DFT results

| crystal | symmetry | system | theory | remark | result |
|---|---|---|---|---|---|
| ZrCoSi | P21/m | (010) surface, 5.7 Å film | HSE06 | - | density of states within about 0.2 eV of the Fermi energy 0.453 states/eV per atom |
| tricalcium divanadate | C2/m, No. 12 | titanium dopant on a vanadium site (Ti_V), sublattice concentration 1/8 | r2SCAN | - | ΔE_sub 1.53 eV |
| Ga7AlP8 | R3m | neutral P vacancy (site 1 of 8), 48-atom cell, from the pure elements | r2SCAN | - | E_f 3.94 eV |
| intermetallic SrPtGa3 | Cmcm, No. 63 | (100) slab, 6.3 Å thick | rev-vdW-DF2 | - | density of states within about 0.2 eV of the Fermi energy 0.483 states/eV per atom |
| strontium manganese iron oxide (Sr2MnFeO6) | P4/mmm, No. 123 | neutral oxygen vacancy (VO) (next to 1 Fe and 1 Mn), calculated in a cell of 40 atoms | r2SCAN | - | average displacement of first-nearest-neighbor atoms away from the defect site 0.097 Å; largest displacement of a host atom 0.150 Å |
| strontium iridium tin antimonide (Sr2Ir4SnSb3) | C222, No. 21 | germanium dopant on an antimony site (GeSb) (5-fold site), sublattice concentration 1/9 | r2SCAN | - | unit-cell parameter a 6.318 Å; b 6.332 Å; lattice parameter c 10.84 Å; average nearest-neighbor distance at the 5-coordinate dopant site 2.527 Å; volume change per atom -1.152 % |
| iron thallium oxide (FeTlO3) | R-3, No. 148 | - | r2SCAN | not the ground state | density of states within about 0.4 eV of the Fermi energy 0.243 states/eV per atom; spin polarization near EF -62.75 %; highest spin moment of any atom 2.374 μB |
| lanthanum copper fluoride (LaCu2F6) | C2/m, No. 12 | (010) slab, 6.1 Å thick | r2SCAN | - | E_surf 0.46 J/m2 |
| CaGe2P2 | R-3m, No. 166 | - | PET-OMat-S (machine-learned potential) | doubtful: it includes the strain energy of another functional's geometry | formation energy -0.45 eV per atom |
| platinum telluride (Pt2Te) | P63/mmc, No. 194 | iodine dopant on a tellurium site (ITe), sublattice concentration 1/8 | WC | - | density of states within about 0.4 eV of the Fermi energy 0.486 states/eV per atom |
| intermetallic Ti4Pd4Zn | I4/mmm, No. 139 | - | PET-OMat-S (machine-learned potential) | - | Hill shear modulus 37.71 GPa; Hill Young's modulus EH 103.5 GPa; elastic modulus C11 206.8 GPa; elastic modulus C12 83.97 GPa; elastic modulus C13 121.8 GPa; elastic modulus C33 146.2 GPa |
| Zr5C4N | Immm, No. 71 | (010) slab, 9.3 Å thick | LDA | - | density of states within about 0.2 eV of the Fermi energy 0.241 states/eV per atom |
| Sr2IrO3 | - | (100) film, about 7 Å thick (on the ordered crystal's own axes) | HSE06 | - | density of states within about 0.2 eV of the Fermi energy 0.316 states/eV per atom |
| scandium indium sulfide (ScInS2) | R-3m, No. 166 | - | TASK | - | mh* (harmonic average over directions) 0.324 m_0 |
| As2OS2 | P1, No. 1 | ultrathin sheet, 2-layer slab | r²SCAN+rVV10 | - | conduction-band effective mass 1.43 m_0 |
| TiAl3 | P63/mmc | neutral Al vacancy, 48-atom cell | r2SCAN | - | density of states within about 0.4 eV of the Fermi energy 0.495 states/eV per atom |